r2SCAN+rVV10 on r2SCAN geometries gives cleavage on the (111) plane of TaN (Fm-3m) (cut between atomic planes 1.27 Å apart, with Ta outermost on one side and N on the other) (remark: not checked against measurements; in r2SCAN the structure is unstable, or nearly so, even before it's strained; may depend on the slab's thickness; the slab may have begun to change phase, so it may depend on the thickness; the clean faces are a reconstruction, which may need heat to form; the slab has begun to turn into another phase) a relaxed work of separation (both faces together, in the 1×1 cell) of 3.54 J/m².
rev-vdW-DF2 gives Cu(hfac)(vtms) adsorbed on Al-terminated θ-CuAl2(001) precovered with 1.6 hfac per nm² (1.83 nm² cell, hfac: hexafluoroacetylacetonate, vtms: vinyltrimethylsilane, SiC5H12) (remark: the surface itself rearranges; the layer rearranges into a higher form than its reference, and a lower one may exist) a longest O-C bond length within the adsorbate of 1.42 Å, a Cu-O bond length within the adsorbate of 2.06 Å and a longest C-F bond length within the adsorbate of 1.37 Å.